formula; functional; specific interfacial energy [J/m^2]
TaNi2Ga on an AlGaAs2(110) substrate; DFT (r2SCAN); 0.87